At the PBE+U level, ordered CaZr0.5Ti0.5O3 (C2/m, no. 12) (remark: doubtful: the cell and its end members may not have kept one structure) shows a CaTiO3–CaZrO3 mixing energy (Imma endmembers as reference) of 6.562 meV/atom.